Computed values

FeGa2Te4 in P-42m, -1.2% uniaxial strain along [001]
functional: r2SCAN
remark: not the ground state
magnetic moment per atom: 0.57 Bohr magnetons per atom

HfTiO4 (hafnium titanate) in #141, using the HfSiO4 cell parameters
functional: r2SCAN
⟨d_NN⟩: 1.783 angstrom
average of the 4 shortest interatomic distances from the Ti site: 1.737 angstrom

Ga2NbTiAs2 in #99, using the TiNbSi2As2 cell parameters
functional: HSE06
lowest zone-centre optic mode frequency (negative when imaginary): 94.76 cm⁻¹

Al3CuNiAuY3 in #174
functional: PBEsol
formation enthalpy: -0.65 eV/atom